* Hg2Ta3Se6 (#164): r2SCAN+rVV10 density 9.32 g/cm³, energy above competing phases 12 meV/atom, cohesive energy 4.64 eV/atom, states at Fermi level 0.33 per eV per atom
* (2 0 1)-oriented Cs3BiTe3 surface (#15): r2SCAN+rVV10 surface energy 0.22 J/m2
* LiMgZnNb4N7 (#160): r2SCAN meta-GGA ratio of the second-greatest to the greatest of the three principal plasma energies 1, share of sunlight that a flat surface absorbs 55 %, transmittance of daylight through a film 10 nm thick 41 %, plasmonic quality −ε1/ε2 at 633 nm 0.00, reflectance at 633 nm 30 %, contrast of the reflectance between polarisations at 633 nm 11 points
* MnCu3 (#123): r2SCAN meta-GGA energy of formation -0.01 eV/atom